DFT results

the gas-phase oxygen transfer CrO2Cl2 + CO → CrOCl2 + CO2; r2SCAN-D4//ωB97X-D3(BJ) (remark: the same calculation in ωB97M-V missed its lab check on activation energies; spin-contaminated); activation enthalpy at 298 K (from separated reactants, singlet path) 58.3 kJ/mol
one Rh atom on unsupported 1H-MoS<sub>2</sub> monolayer at 4% biaxial tensile strain with a closest pair of S vacancies split between the two faces; RPBE on r2SCAN+rVV10 geometries (remark: the same calculation in r2SCAN+rVV10 missed its lab check; may not be converged); energy relative to the free atom (at the transition state for passing through) -3.54 eV; energy relative to an adatom on the pristine sheet (at the transition state for passing through) -0.93 eV
solid Ti(C5H4Me)2Cl2, molecular crystal, space group Pnma, 4 formula units per primitive cell, hypothetical packing copied from the Hf analogue; rev-vdW-DF2 (remark: this method missed its lab check on differences between like compounds; this functional's sublimation energies depend on the pseudopotentials); static sublimation energy (no vibrations) 126.0 kJ/mol; sublimation enthalpy at 298 K (estimated as the static energy minus 2RT) 121.0 kJ/mol; energy to separate the crystal into unrelaxed molecules 129.8 kJ/mol; energy change of a free molecule on relaxing from its shape in the crystal -3.9 kJ/mol
amorphous indium zinc oxide with an atomic In:Zn ratio of 5:1, O atom (bonded to 2 In and 2 Zn at 1.89 to 2.28 Å), defect-free, quenched sample 1; DFT-r2SCAN (remark: such values missed their lab check; a learned potential made the glass); quadrupole coupling C_Q of ¹⁷O -2.33 MHz; field-gradient asymmetry η 0.17
c-indium(III) oxide, C-on-In substitution, C2-symmetric In site, charge +1, C relaxed off the site, like an interstitial beside a vacancy, no free-carrier scattering; r2SCAN + T-matrix and Boltzmann transport (remark: this method missed its lab check on dopants that give free carriers; the defect's scattering is probably a little low; rough, as an atom is too loosely held to be harmonic); lattice thermal conductivity at 300 K (1e17 defects/cm³) 13.4 W/(m K); lattice thermal conductivity at 300 K (1e18 defects/cm³) 13.3 W/(m K); lattice thermal conductivity at 300 K (1e19 defects/cm³) 12.5 W/(m K); lattice thermal conductivity at 300 K (1e20 defects/cm³) 8.97 W/(m K)
amorphous InGaZnO<sub>4</sub> with a low mass density of 4.75 g cm⁻³, Ga atom (neighbours O at 1.83, 1.84 and 1.84 Å; H at 1.60 Å; nearest metal Zn at 2.94 Å; 1.6 Å from the defect) at an O vacancy holding one H (charge -1; as H on metal; the missing O was bonded to 1 Ga and 3 Zn; nearest metals Ga at 1.7 Å, Zn at 1.8 Å, Zn at 2.1 Å, Ga at 3.7 Å and In at 3.7 Å); HSE06 ΔSCF on r2SCAN geometries (remark: not checked against measurements; a learned potential made the glass; it may ionize in a larger cell; metals trap two of the electrons, and in HSE06 such forms are almost never as stable as charge +1; without the cell's charged background, about 0.2 eV higher per unit of positive charge); core-level Ga 2p binding-energy shift (relative to its element's mean in the defect-free film) 0.07 eV
O⁺ elimination from RhO<sub>3</sub>⁺ in vacuum to yield RhO<sub>2</sub>; ωB97M-V//ωB97X-D3(BJ) (remark: not checked against measurements; unsure, as CCSD(T) disagrees; the double hybrid and the other functionals disagree; a ground state's spin is unsure; spin-contaminated); dissociation energy at 0 K 5.28 eV
Al (Fm-3m), Se on Al's site at the coherent twin boundary on (111); RPBE on rescaled r2SCAN geometries (VASP) (remark: not checked against measurements; the reference site may not be converged; a lower structure may be missing); segregation energy (on the site nearest the fault plane, negative if bound) -0.079 eV
amorphous In-Ga-Zn-O (In:Ga:Zn = 1:3:2), O atom (bonded to 1 Ga and 2 Zn at 1.82 to 1.97 Å), defect-free, quenched sample 4; LAK on r2SCAN geometries (remark: such values missed their lab check; a learned potential made the glass); quadrupole coupling C_Q of ¹⁷O 3.75 MHz
gas-phase ion-pair formation e⁻ + HfCl4(py) → HfCl3(py)⁺ + Cl⁻ + e⁻, py: pyridine; ωB97M-V//ωB97X-D3(BJ) (remark: not checked against measurements); thermochemical threshold energy at 0 K 6.79 eV
MoOCl<sub>4</sub>* dissociation to MoOCl<sub>3</sub>* + Cl* on H/Mo(321) with 10.8 H atoms/nm², 1.11 nm² cell; r2SCAN+rVV10//rev-vdW-DF2 (remark: the same calculation in rev-vdW-DF2 missed its lab check on clean surfaces' barriers; the top lies below the separated reactants or products); energy of the transition state relative to the gas-phase reactant -5.82 eV; energy of the transition state less that on the clean surface, both relative to the gas 1.71 eV
Ta2N (P-31m), Li migration by the interstitial mechanism; DFT-r2SCAN (remark: not checked against measurements); migration barrier (within the (001) plane) 1.65 eV; migration barrier (in all three dimensions) 1.72 eV; solution energy at the highest saddle (against bulk Li) 5.82 eV
pair of neutral O and Te atoms in vacuum, lowest electronic state found, classical scattering by the repulsive part of the potential, by centre-of-mass energy; scalar-relativistic PBE0 (remark: not checked against measurements); momentum-transfer cross section (at 100 eV) 3.14 Å²; momentum-transfer cross section (at 300 eV) 1.87 Å²; momentum-transfer cross section (at 1000 eV) 0.912 Å²; momentum-transfer cross section (at 3000 eV) 0.416 Å²
monoclinic HfO2 (P21/c), N on O's site, threefold O site, charge -1, no free-carrier scattering, 1e20 defects/cm³, averaged over directions; HSE06 (partly with r2SCAN force constants) + T-matrix and Boltzmann transport (remark: the same calculation in r2SCAN missed its lab check on dopants that give free carriers; the defect's scattering is probably a little low; the host's anharmonic force constants fit less well than usual); lattice thermal conductivity at 200 K 20.6 W/(m K); lattice thermal conductivity at 400 K 9.31 W/(m K); lattice thermal conductivity at 600 K 6.24 W/(m K)
methylated amorphous SiO2 (a model of SiOCH), with 2.8 Si-CH3 and 1.4 OH per nm², reaction O-H* + Hf(NMe2)4 → O-Hf(NMe2)3* + HNMe2 (Hf(NMe2)4 = tetrakis(dimethylamido)hafnium) at a full inhibitor layer of bis(dimethylamino)dimethylsilane (bound by SiMe2(NMe2)2 + H* → SiC4H12N* + C2H7N; 0.7 per nm²), 1.45 nm² cell, gas at 10 Pa; transition-state theory on r2SCAN+rVV10 (remark: not checked against measurements; from a constrained structure, not a true saddle; one patch of a glass that a learned potential made; the slab may have a lower form; the top may be a constrained point on the way into the layer; with estimated vibrations); log10 of the net rate per site in s⁻¹, ignoring competing reactions (150 °C) -3.3; log10 of the net rate per site in s⁻¹, ignoring competing reactions (250 °C) -3.7; log10 of the net rate per site in s⁻¹, ignoring competing reactions (350 °C) -3.9
gaseous RuO2(OH), name: hydroxodioxoruthenium; binary-encounter-Bethe (BEB) theory on Hartree-Fock orbitals with an ωB97M-V threshold (remark: not checked against measurements; its ionization threshold is unsure; Hartree-Fock's electronic state may differ from DFT's); peak total electron-impact ionization cross section 8.30 Å²; electron energy at the peak of the ionization cross section 100 eV
delta-Al<sub>3</sub>Ni<sub>2</sub> (P-3m1, No. 164), r2SCAN structure; DFT-r2SCAN; ballistic conductance per area (across the (0001) plane) 0.416 ×10¹⁵ S/m²; ballistic conductance per area (across the (10-10) plane) 0.568 ×10¹⁵ S/m²; ballistic conductance per area (across the (11-20) plane) 0.563 ×10¹⁵ S/m²; ballistic conductance per area (across the (10-11) plane) 0.536 ×10¹⁵ S/m²
near-surface C diffusion into the Si-terminated PtSi(011) slab, axes b < a < c, 1.3 C atoms/nm², from its most stable site on the surface to that up to 2.37 Å deep; BEEF-vdW on rescaled rev-vdW-DF2 geometries (remark: not checked against measurements; the saddle leads to a state with a displaced host atom); overall barrier (without zero-point energy) 1.31 eV
glassy Al<sub>2</sub>SiO<sub>5</sub>, one Ar atom; r2SCAN on r2SCAN+rVV10 geometries (remark: not checked against measurements; a learned potential made the glass; in some cells counted from a lower form of the glass); barrier to diffusion (highest point of the easiest path through the glass, relative to the lowest site, median over 5 cells) 3.16 eV
gas-phase dissociative ionization e⁻ + Se(vinyl)2 → Se(vinyl)⁺ (rearranged) + C2H3 + 2 e⁻; r2SCAN-D4//ωB97X-D3(BJ) (remark: not checked against measurements; a ground state's spin is unsure); thermochemical threshold energy at 0 K 11.32 eV
Nb(110) with 0.8×10¹⁴ Cl/cm² on its terrace, etch step *NbCl3 + *Cl → NbCl4(g) (the Nb is an adatom, and takes Cl from the terrace), 1.23 nm² cell; r2SCAN+rVV10 (remark: the open-shell product is less sure); zero-point correction to the reaction energy (to the separated products) -0.03 eV
cobalt monosilicide(301) surface (P2<sub>1</sub>3, No. 198), outer planes as cut: Co/Co/Co/Si at depths of 0.0/0.1/0.3/0.6 Å; RPBE//rev-vdW-DF2 (remark: not checked against measurements); surface energy (at mid-range chemical potentials) 2.4 J/m2
aqueous cleavage of the In-N bond of [In(OH)3-NH2]⁻ (a cluster model of InN in an alkali) by H2O2 (keeping its O-O bond), 3 further explicit waters, etchant at 1 mol/L, a path on which the metal first binds the new group; LC-ωPBE-D3(BJ)/SMD//B3LYP-D4 (remark: this method missed its lab check; includes the metal's uptake of water; the metal may hold too few waters); Gibbs energy of the reactant complex relative to the separated reactants (25 °C) -62.4 kJ/mol; Gibbs energy of the first transition state relative to the separated reactants (In-O forms and 2 H transfers, 25 °C) -44.3 kJ/mol; Gibbs energy of the intermediate relative to the separated reactants (with the bond whole and a new group other than water on the metal, 25 °C) -62.7 kJ/mol; Gibbs energy of the second transition state relative to the separated reactants (In-N breaks, 25 °C) -26.3 kJ/mol; Gibbs energy of the product complex relative to the separated reactants (25 °C) -38.1 kJ/mol
gas-phase reaction TaCl4(NC4H8) → TaCl4 + NC4H8, NC4H8: pyrrolidino; ωB97M-V//PBE0-D3(BJ) (remark: not checked against measurements); bond dissociation enthalpy at 298 K 304.1 kJ/mol; Gibbs energy of reaction at 298 K and 1 bar 246 kJ/mol; Gibbs energy of reaction at 500 K and 1 bar 205 kJ/mol; Gibbs energy of reaction at 700 K and 1 bar 165 kJ/mol